{"formula": "Ni2IrRuSi8", "sg": "P4/mmm, tetragonal", "xc": "PET-OMat-S (machine-learned potential)", "lowest optical-branch frequency at the BZ center (negative for an imaginary mode) [cm⁻¹]": 109.5}
{"formula": "Li2KBN2", "sg": "I4/mmm, tetragonal", "xc": "PET-MAD-S 1.6 (machine-learned potential)", "lowest optical-branch frequency at the BZ center (negative for an imaginary mode) [cm⁻¹]": 123.2}
{"formula": "Zr2HfN3", "sg": "P-3m1, trigonal", "xc": "DFT-PBEsol", "lowest optical-branch frequency at the BZ center (negative for an imaginary mode) [cm⁻¹]": 125.5}
{"formula": "CsCl-type MgLa", "case": "+1% biaxial strain in the (110) plane", "xc": "DFT-PBEsol", "lowest optical-branch frequency at the BZ center (negative for an imaginary mode) [cm⁻¹]": 193.6}
{"formula": "Ga3Y2N5", "sg": "I4/mmm, tetragonal", "xc": "MACE-MPA-0 (machine-learned potential)", "lowest optical-branch frequency at the BZ center (negative for an imaginary mode) [cm⁻¹]": -332.6}
{"formula": "SiGe", "sg": "R-3m", "case": "+3% uniaxial strain along [11-20]", "xc": "Tersoff (force field)", "lowest optical-branch frequency at the BZ center (negative for an imaginary mode) [cm⁻¹]": 138.1}
{"formula": "SnPtS4", "sg": "P-3m1", "xc": "r2SCAN+rVV10", "lowest optical-branch frequency at the BZ center (negative for an imaginary mode) [cm⁻¹]": 27.83}
{"formula": "ordered Mg0.25Zn0.5Hg0.25Se", "sg": "Pmm2, orthorhombic", "xc": "MACE-MPA-0 (machine-learned potential)", "lowest optical-branch frequency at the BZ center (negative for an imaginary mode) [cm⁻¹]": 29.48}
{"formula": "CaBe2N2", "sg": "P-3m1", "xc": "DFT-PBEsol", "lowest optical-branch frequency at the BZ center (negative for an imaginary mode) [cm⁻¹]": 259.8, "⟨ε_∞⟩": 5.750, "n_avg (long-wavelength limit, mean over directions)": 2.398, "birefringence (n_e − n_o)": 0.144}
{"formula": "L12 Ir3Ta", "xc": "DFT-PBE", "lowest optical-branch frequency at the BZ center (negative for an imaginary mode) [cm⁻¹]": 121.3}
{"formula": "rhombohedral Bi2Se3", "sg": "R-3m, rhombohedral", "xc": "GFN1-xTB (tight binding)", "lowest optical-branch frequency at the BZ center (negative for an imaginary mode) [cm⁻¹]": 46.17}
{"formula": "hcp Au", "sg": "P6_3/mmc, hexagonal", "xc": "RPBE", "lowest optical-branch frequency at the BZ center (negative for an imaginary mode) [cm⁻¹]": 32.30}
{"formula": "ZrSi5C3Ge3", "sg": "P3m1", "xc": "PET-MAD-S 1.6 (machine-learned potential)", "lowest optical-branch frequency at the BZ center (negative for an imaginary mode) [cm⁻¹]": -49.65}
{"formula": "TlRbBr4", "sg": "P2_1/c, monoclinic", "xc": "DFT-PBEsol", "lowest optical-branch frequency at the BZ center (negative for an imaginary mode) [cm⁻¹]": 19.22}
{"formula": "rutile SnO2", "sg": "P4_2/mnm, tetragonal", "case": "+3% biaxial strain in the (001) plane, other dimensions held", "xc": "PET-OMat-S (machine-learned potential)", "lowest optical-branch frequency at the BZ center (negative for an imaginary mode) [cm⁻¹]": 136.6}
{"formula": "ordered TlGaS0.25Se1.75", "sg": "Pm, monoclinic", "xc": "PET-MAD-S 1.6+D3(BJ) (machine-learned potential)", "lowest optical-branch frequency at the BZ center (negative for an imaginary mode) [cm⁻¹]": 17.77}
{"formula": "NaNO3", "sg": "R3m, rhombohedral", "xc": "DFT-PBE", "lowest optical-branch frequency at the BZ center (negative for an imaginary mode) [cm⁻¹]": -108.6, "⟨ε_∞⟩": 2.270, "n_avg (long-wavelength limit, mean over directions)": 1.507, "birefringence (n_e − n_o)": -0.242, "experiment": "NaNO3 (R-3c): size of the birefringence = 0.2485 (single crystal, at 589 nm); NaNO3 (nitratine, R-3c): refractive index = 1.5 (at 589 nm, mean refractive index)"}
{"formula": "B2AlP2As", "sg": "P3m1", "case": "-1.2% uniaxial strain along [0001]", "xc": "PET-MAD-S 1.6 (machine-learned potential)", "lowest optical-branch frequency at the BZ center (negative for an imaginary mode) [cm⁻¹]": 107.7}
{"formula": "RbPbBr3", "sg": "Pm-3m", "case": "at 2 GPa", "xc": "PET-OMat-S (machine-learned potential)", "lowest optical-branch frequency at the BZ center (negative for an imaginary mode) [cm⁻¹]": -28.55}
{"formula": "BeBrCl", "sg": "Pbam, orthorhombic", "case": "-1% uniaxial strain along [001]", "xc": "PBE+D3(BJ)", "lowest optical-branch frequency at the BZ center (negative for an imaginary mode) [cm⁻¹]": 32.73, "⟨ε_∞⟩": 2.863, "n_avg (long-wavelength limit, mean over directions)": 1.692}
{"formula": "MnRhSb6", "sg": "C2/m", "xc": "PET-OMat-S (machine-learned potential)", "lowest optical-branch frequency at the BZ center (negative for an imaginary mode) [cm⁻¹]": 60.51}
{"formula": "ordered Mg0.2Zn0.8S0.8Se0.2", "sg": "R3m, rhombohedral", "xc": "MACE-MPA-0 (machine-learned potential)", "lowest optical-branch frequency at the BZ center (negative for an imaginary mode) [cm⁻¹]": 43.32}
{"formula": "tetragonal BiOCl", "case": "+1% uniaxial strain along [001]", "xc": "PBE+D3(BJ)", "lowest optical-branch frequency at the BZ center (negative for an imaginary mode) [cm⁻¹]": 69.34, "⟨ε_∞⟩": 6.094, "n_avg (long-wavelength limit, mean over directions)": 2.469, "birefringence (n_e − n_o)": -0.293, "experiment": "unstrained BiOCl (P4/nmm): refractive index = 2.15 (at 589 nm, 298 K); unstrained BiOCl (bismoclite, P4/nmm): size of the birefringence = 0.03 (at 589 nm)"}
{"formula": "SnS2", "case": "free-standing 2D crystal, +1.5% biaxial strain in its plane", "xc": "DFT-PBEsol", "lowest optical-branch frequency at the BZ center (negative for an imaginary mode) [cm⁻¹]": 191.9}